DFT results

h-boron nitride (P6$_3$/mmc, No. 194), O$_{\mathrm{N}}$-N$_{\mathrm{B}}$ associate, experimental lattice parameters, charge state -1, Cs symmetry / RPBE / average O–B bond length over 2 bonds to the defect O: 1.386 Å / mean separation of the defect's nitrogen atom from 2 neighbouring nitrogen atoms: 1.462 Å
rhombohedral LaAlO3 (R-3c), Bi on Al's site, charge 0, atom: O with 1 Al at 1.78 Å, 1 Bi at 2.20 Å and 4 La at 2.40 to 3.26 Å, 2.2 Å from the defect / r2SCAN / ground-state q$_{Bader}$(O): -1.45 e / Δq$_{Bader}$(O) relative to the pristine bulk: 0.10 e
reaction CuI* + Al* → AlI* + Cu* on Al/Cu-terminated θ-CuAl2(101) / RPBE//rev-vdW-DF2 / activation energy E$_a$ (reference: reactants adsorbed separately): 0.26 eV
a-In–Ga–Zn–O with cation ratio In:Ga:Zn = 1:2:1, O atom (bonded to 2 Ga and 1 Zn; 3.58 Å from the defect) at interstitial H (charge +1; as a hydroxyl; nearest metals Zn at 2.3 Å, In at 2.4 Å, Ga at 2.6 Å, In at 2.6 Å and Ga at 2.8 Å) / HSE06 on r²SCAN geometries (remark: such values missed their lab check; a learned potential made the glass) / ¹⁷O quadrupole coupling C_Q (eQV_zz/h): 6.04 MHz
monoclinic zirconia, La$_{\mathrm{Zr}}$-Cl$_{\mathrm{O}}$ associate, charge -1, spin 1/2, on the O site with 3 Zr at a mean 2.09 Å, about C1 symmetry, nucleus: O with 4 Zr at 2.13 to 2.23 Å, 2.13 Å from the atom with the most spin / HSE06 / ¹⁷O A-tensor eigenvalue of smallest magnitude: 2.73 MHz / ¹⁷O A-tensor eigenvalue of intermediate magnitude: 4.07 MHz / ¹⁷O principal hyperfine coupling constant (largest in magnitude): -6.03 MHz / core spin-polarisation contribution to A$_{iso}$(¹⁷O): 0.85 MHz
hexagonal niobium disilicide (P6$_2$22, No. 180), free-standing (10$\bar{1}$0) nanofilm (thickness 1.62 nm), 23-atomic-layer slab with two Si-terminated surfaces, each cleaved 0.66 Å above the underlying Si layer / r2SCAN / optimized spacing between layers 1 and 2, counted from the top surface: 0.505 Å / optimized spacing between layers 2 and 3, counted from the top surface: 0.612 Å / optimized spacing between layers 3 and 4, counted from the top surface: 0.719 Å
BPSG oxide with atomic ratios B/Si = 3/14 and P/Si = 2/14 (simulation cell Si$_{28}$B$_6$P$_4$O$_{75}$), reaction B-O + CH3OH → B-OCH3 + H-O of one molecule with one B-O bond, at one 1.35 Å bond picked for a low product, with the attacked B bonded to 3 O, and the leaving O to 1 B and 1 Si at an angle of 155° to the bond, in the product / r²SCAN+rVV10 (remark: the glass is a bond-switching model; other bonds change too) / distance between the attacked B and the leaving O: 3.41 Å / B–O distance (attacked atom to the molecule's O): 1.34 Å / internuclear distance r from the transferred H to the O of the attacking molecule: 3.49 Å / O(leaving)–H(transferred) distance: 0.99 Å
a-In–Ga–Zn–O with cation ratio In:Ga:Zn = 2:1:3, O atom (bonded to 1 In, 1 Ga and 2 Zn; 2.72 Å from the defect) at an O vacancy (charge +2; the missing O was bonded to 3 In and 1 Zn; nearest metals In at 2.2 Å, Zn at 2.4 Å, In at 2.4 Å, In at 2.5 Å and Zn at 2.8 Å) / HSE06 on r²SCAN geometries (remark: such values missed their lab check; a learned potential made the glass; the sign means little, as η is near 1) / ¹⁷O quadrupole coupling C_Q (eQV_zz/h): -2.93 MHz
cubic niobium (Im$\bar{3}$m, No. 229), free-standing (110) nanofilm (thickness 1.17 nm), 5-atomic-layer slab, ordered O adsorption on the top side at a coverage of 6.4 × 10¹⁴ atoms/cm² / r2SCAN / optimized spacing between layers 1 and 2, counted from the top surface: 2.349 Å / optimized spacing between layers 2 and 3, counted from the top surface: 2.321 Å / optimized spacing between layers 3 and 4, counted from the top surface: 2.358 Å
amorphous GaZnO_x (Ga/Zn = 1/1), O atom (neighbours Ga at 1.85 Å (which has 4 O), Zn at 1.93 Å (4 O), Zn at 2.09 Å (3 O), Zn at 2.13 Å (3 O); 3.22 Å from the defect) at an O vacancy (charge 0; the missing O was bonded to 1 Ga and 3 Zn; nearest metals Zn at 1.5 Å, Zn at 1.6 Å, Zn at 1.9 Å, Ga at 1.9 Å and Zn at 3.7 Å) / HSE06 on r²SCAN geometries (remark: such values missed their lab check; a learned potential made the glass) / ¹⁷O quadrupole coupling C_Q (eQV_zz/h): 2.05 MHz / η (EFG): 0.80
amorphous In-Zn oxide (In:Zn = 1:5), O atom (bonded to 4 Zn; 3.84 Å from the defect) at interstitial H (charge -1; as H on metal; nearest metals In at 1.8 Å, Zn at 2.7 Å, In at 2.8 Å, Zn at 2.9 Å and Zn at 2.9 Å) / HSE06 on r²SCAN geometries (remark: such values missed their lab check; a learned potential made the glass; usually not the lowest form at this charge; includes a lasting rearrangement of the glass) / ¹⁷O quadrupole coupling C_Q (eQV_zz/h): 2.84 MHz
gallium dangling bond back-bonded to three nitrogen atoms near the interface of SiO$_2$ on polar Al$_{0.25}$Ga$_{0.75}$N faces, 0.6 Å into the Al0.25Ga0.75N from interface 1, the metal face, (0001), of Al0.25Ga0.75N against SiO2, total charge 0, reaction: Ga• + HCl → Ga-Cl + H / RPBE (remark: one path at one site in one model; may include a change elsewhere in the stack; not checked against measurements) / reaction energy from isolated reactants to isolated products: 0.79 eV
hydroxylated α-cristobalite SiO$_2$(101) with 4.9 single silanols per nm², reaction O-Ta(NMe2)4* + O3 → O-Ta(NMe2)3(NMeCH2-OOOH)* (oxidant's insertion; following O-H* + Ta(NMe2)5 → O-Ta(NMe2)4* + HNMe2; the grafted Ta is bonded to one O of the surface), lateral cell area of 1.63 nm² / RPBE//r²SCAN+rVV10 (remark: not checked against measurements) / energy of reaction, from isolated reactants to product: -1.32 eV
Pca2₁ ZrO$_2$ with an uncompensated oxygen-vacancy concentration of 3.12% of the O sublattice, Zr$_{32}$O$_{62}$ supercell in its lowest-energy orientation, clamped to the 0% biaxially strained (001) plane of the polar phase / r²SCAN+rVV10 (remark: not checked against measurements) / smallest pseudocubic lattice constant: 5.063 Å / intermediate pseudocubic lattice constant: 5.063 Å / max(a$_{pc}$, b$_{pc}$, c$_{pc}$): 5.269 Å
the reaction CHCHCHCHCHC* → CHCCHCHCHC* + H* on Pt(111) / rev-vdW-DF2 / C–H distance in the transition state, breaking bond: 1.34 Å / magnitude of the TS imaginary frequency with the slab atoms held fixed: 770 cm-1 / net Bader charge on the adsorbate in the activated complex: -0.11 e / change in forward activation energy on including zero-point energy: -0.17 eV
(CH3)2NNH2 on NH/Ir(111) at a precoverage of 7.8 NH/nm², slab area 1.03 × 10⁻¹⁴ cm² per cell / RPBE//rev-vdW-DF2 (remark: the same calculation in rev-vdW-DF2 missed its lab check on clean surfaces; the layer has a lower arrangement that the search missed; it binds differently on the clean surface) / change in E$_{ads}$ with respect to the pristine surface (positive = less strongly bound): 0.39 eV